1. gas-phase addition of HF to WOCl4 to form W(OH)Cl4F: ωB97M-V//ωB97X-D3(BJ) (remark: not checked against measurements) Δ‡H at 298 K (singlet PES, referenced to separated reactants) 79.0 kJ/mol
2. the gas-phase protolysis WH3Cl3 + H2 → WH4Cl2 + HCl: ωB97M-V//ωB97X-D3(BJ) (remark: this method missed its lab check on activation energies; a lower saddle may exist) Δ‡H at 298 K (singlet PES, referenced to separated reactants) 125.3 kJ/mol
3. ligand-exchange pathway from PtCl2(CO)2 + SiF4 to PtClF(CO)2 + SiClF3 in the gas phase: r2SCAN-D4//ωB97X-D3(BJ) (remark: not checked against measurements) Δ‡H at 298 K (singlet PES, referenced to separated reactants) 124.0 kJ/mol
4. ligand-exchange pathway from Rh(CH2CHCH2)3 + GeH4 to RhH(CH2CHCH2)2 + GeH3CH2CHCH2 in the gas phase: PBE0-D3(BJ)//ωB97X-D3(BJ) (remark: not checked against measurements; part of the path wasn't followed, so the barrier may be higher) Δ‡H at 298 K (singlet PES, referenced to separated reactants) 81.6 kJ/mol
5. ligand-exchange pathway from RuCl4 + SiH2I2 to RuCl3I + SiH2ClI in the gas phase: CCSD(T)//ωB97X-D3(BJ) (remark: not checked against measurements; a ground state's spin is unsure; part of the path wasn't followed, so the barrier may be higher; its basis overbinds saddles with such heavy atoms, so the barrier is probably too low) Δ‡H at 298 K (singlet PES, referenced to separated reactants) 50.7 kJ/mol
6. gas-phase protolysis Rh(acac)(cod) + (CH3)2NNH2 → Rh(CH3N(CH3)NH)(cod) + Hacac, Hacac: acetylacetone (enol), acac: acetylacetonate, cod: 1,5-cyclooctadiene: ωB97M-V//ωB97X-D3(BJ) (remark: this method missed its lab check on activation energies; the saddle lies below the separated products) Δ‡H at 298 K (singlet PES, referenced to separated reactants) 74.0 kJ/mol
7. the gas-phase ligand exchange BBr3 + SiH(CH3)3 → BHBr2 + SiBr(CH3)3: ωB97M-V//ωB97X-D3(BJ) (remark: not checked against measurements) Δ‡H at 298 K (singlet PES, referenced to separated reactants) 39.7 kJ/mol
8. the gas-phase ligand exchange SiH3N(CH3)2 + SiH(CH3)3 → SiH4 + Si(CH3)3(N(CH3)2): CCSD(T)//ωB97X-D3(BJ) (remark: not checked against measurements) Δ‡H at 298 K (singlet PES, referenced to separated reactants) 112.6 kJ/mol
9. protonolysis reaction Ta(CH3O)2Cl3(g) + CH3OH(g) → Ta(CH3O)3Cl2(g) + HCl(g): r2SCAN-D4//ωB97X-D3(BJ) (remark: the same calculation in ωB97M-V missed its lab check on activation energies; the saddle lies below the separated products) Δ‡H at 298 K (singlet PES, referenced to separated reactants) -14.4 kJ/mol
10. the gas-phase ligand exchange SiHBr3 + AlH3 → SiH2Br2 + AlH2Br: CCSD(T)//ωB97X-D3(BJ) (remark: not checked against measurements; its basis overbinds saddles with such heavy atoms, so the barrier is probably too low) Δ‡H at 298 K (singlet PES, referenced to separated reactants) 8.1 kJ/mol
11. protonolysis reaction BCl3(g) + HBr(g) → BBrCl2(g) + HCl(g): PBE0-D3(BJ)//ωB97X-D3(BJ) (remark: the same calculation in ωB97M-V missed its lab check on activation energies) Δ‡H at 298 K (singlet PES, referenced to separated reactants) 76.2 kJ/mol
12. gas-phase reaction between VCl4 and SiF2 yielding the insertion product V(SiClF2)Cl3: CCSD(T)//ωB97X-D3(BJ) (remark: the same calculation in ωB97M-V missed its lab check on activation energies; its basis overbinds saddles with such heavy atoms, so the barrier is probably too low) enthalpy barrier at 298 K with respect to the free reactants on the doublet potential energy surface 0.3 kJ/mol